Within optB88-vdW//r2SCAN+rVV10, the reaction Hf(MeCp)2Me(OMe) → Hf(MeCp)2(OMe)* + Me* (Hf(MeCp)2Me(OMe) = methoxo(methyl)bis(methylcyclopentadienyl)hafnium) at a full inhibitor layer of 3-hexyne (bound by hexyne → C6H9* + ½ H2; 3.2 per nm²) on clean Ru(0001) surface (1.57 nm² periodic slab model) (remark: not checked against measurements; a product has no bond to the surface, and might desorb) is found to have a reaction energy (from the separated reactants to the adsorbed products) of 0.30 eV.
Within RPBE on rescaled r2SCAN geometries, the F–vacancy complex in wolfram (W) [Pm-3n] (the lowest of the inequivalent W sites, vacancies in equilibrium, under 1 bar each of HF and H2, if no compound forms) (remark: not checked against measurements) is found to have a log10 of the solubility in F atoms per host atom (100 °C) of -76.2, a log10 of the solubility in F atoms per host atom (400 °C) of -43.9 and a log10 of the solubility in F atoms per host atom (800 °C) of -28.9.
the gas-phase reaction MoO2Br2 + Si(O)(OSiH3)2 → MoO2(OSiBr(OSiH3)2)Br (second reactant: a molecular model of a silanone, which is an Si=O; surface modeled: silica) was studied in r2SCAN-D4//ωB97X-D3(BJ) (remark: not checked against measurements), where its reaction enthalpy at 298 K equals -265.5 kJ/mol.
Within optB88-vdW//r2SCAN+rVV10, Mo(CO)6 adsorbed on a full inhibitor layer of 1,2,4-triazole (bound by triazole + NH2* → C2H2N3* + NH3; 3.4 per nm²), less one molecule per cell, on a-Si3N4 with an areal density of 4.3 per nm² for NH2 and 4.3 per nm² for NH (1.16 nm² periodic slab model) (remark: not checked against measurements; one patch of a glass that a learned potential made; the slab has a lower form) is found to have a molecular adsorption energy (negative if bound) of -0.87 eV.
adsorbed CCHCCHO on Mo(321) was studied in rev-vdW-DF2, where its shortest bond from adsorbate C to surface Mo equals 2.16 Å, its shortest bond from adsorbate O to surface Mo equals 2.08 Å, its longest C-C bond length within the adsorbate equals 1.45 Å, its C-H bond length within the adsorbate equals 1.10 Å and its C-O bond length within the adsorbate equals 1.38 Å.
O(i)–Ge(Ga) in beta-gallia [C2/m] (most stable geometry for each charge state) was studied in DFT-HSE06 (remark: the pair may not be bound; the supercell may bias an open shell's anisotropy; not checked against measurements), where its lowest principal value of the elastic dipole (positive if it expands the crystal) (charge +2, Fermi level at the valence band top) equals 6.3 eV, its middle principal value of the elastic dipole (positive if it expands the crystal) (charge +2, Fermi level at the valence band top) equals 10.1 eV and its highest principal value of the elastic dipole (positive if it expands the crystal) (charge +2, Fermi level at the valence band top) equals 14.9 eV.
Within r2SCAN-D4//ωB97X-D3(BJ), an intermediate of the gas-phase ligand exchange MoHCp(CO)3 + AlH3 → MoH2(CO)3 + AlH2Cp (singlet, with both the old and the new bonds) (remark: not checked against measurements) is found to have an enthalpy at 298 K relative to the separated reactants of -23.9 kJ/mol.
Within HSE06+rVV10 on r2SCAN+rVV10 geometries, Na/h-BN free-standing monolayer with a pentagon-heptagon grain boundary, tilt angle 21.8°, homoelemental B-B bonds (one Na atom) (deposited from above, final relaxed position, 96 atoms in the periodic sheet) (remark: the cell has a second, opposite boundary) is found to have a highest filled level relative to the vacuum (on the atom's side) of -2.97 eV and a lowest empty level relative to the vacuum (on the atom's side) of -1.88 eV.
Within r2SCAN molecular dynamics, one impact of a neutral 14.3 eV Xe atom on clean Pt(111) surface (45° off-normal incidence, aimed along a line 1.69 Å from one top-layer Pt atom and 0.41 Å from another, substrate temperature 0 K) (remark: one trajectory, not a mean) is found to have a greatest depth of the Xe (below the host's highest atom, negative above it) of -1.75 Å, a closest approach of the projectile to any Pt atom of 2.09 Å and a greatest recoil energy of any of the slab's Pt atoms of 2.07 eV.
Within RPBE ΔSCF on r2SCAN+rVV10 geometries, a Cl atom (in Cl4W; bonded to W, and to Ni of the surface; one of 2 alike) of reacted WCl6 (split into Cl4W (on Ni and Si) and 2 × Cl (on Si)) on pristine NiSi(010) in the Pnma setting with b as the smallest lattice parameter (surface coverage 0.89 nm⁻²) (remark: its lab check passed, but had no case like this; the thin slab distorts; the surface is metastable, as it has a lower form; other products may be lower) is found to have a core-level Cl 2p3/2 binding energy (from the Fermi level, calibrated to one measured line) of 198.47 eV.
Zn in place of one Al atom 4.9 Å below the Al/Sc-terminated Al3Sc(111) surface was studied in rev-vdW-DF2 (remark: this method missed its lab check on pure metals), where its substitution energy (Zn taken from solid Zn, Al returned to solid Al) equals 0.15 eV.
Within r2SCAN-D4//ωB97X-D3(BJ), the gas-phase electron-impact dissociative ionization TiHF2 + e⁻ → F⁺ + TiHF + 2e⁻ (remark: not checked against measurements) is found to have a thermochemical threshold energy at 0 K of 23.99 eV.
Within DFT-PBEsol, randomly distributed substitutional S on N sites in tantalum heminitride (Ta2N) [P-3m1] (12.1 defects per 100 lattice sites, i.e. 36% of the N sublattice) is found to have a shortest distance from S to the nearest S of 2.81 Å, a shortest distance from S to the nearest N of 3.07 Å, a shortest distance from S to the nearest Ta of 2.32 Å, a shortest distance from N to the nearest N of 3.05 Å, a shortest distance from N to the nearest Ta of 2.13 Å and a shortest distance from Ta to the nearest Ta of 2.60 Å.
Within r2SCAN+rVV10, one Pd atom on free-standing graphene with a 555-777 divacancy (remark: not checked against measurements) is found to have a barrier to pass through the sheet from where it lands of 4.78 eV.
the 90° head-to-tail DW on (011) in o-ZrO2 (Pca2_1) (a twin that exchanges b and c, by the operation (a,c,b)) was studied in LDA on r2SCAN+rVV10 geometries (remark: not checked against measurements), where its wall energy equals 282.8 mJ/m² and its barrier for the whole wall to move one step (with oxygen staying in its cation tetrahedron) equals 9.5 mJ/m².
Within DFT-r2SCAN, an O atom (bonded to 1 In and 2 Zn; 3.29 Å from the defect) at interstitial H (charge -1; as H on metal; nearest metals Zn at 1.6 Å, In at 2.1 Å, Ga at 2.7 Å, In at 2.8 Å and In at 3.3 Å) in amorphous indium gallium zinc oxide with an atomic ratio of In:Ga:Zn = 2:2:1 (remark: such values missed their lab check; a learned potential made the glass; usually not the lowest form at this charge; includes a lasting rearrangement of the glass) is found to have a quadrupole coupling C_Q of ¹⁷O of 4.01 MHz and a field-gradient asymmetry η of 0.41.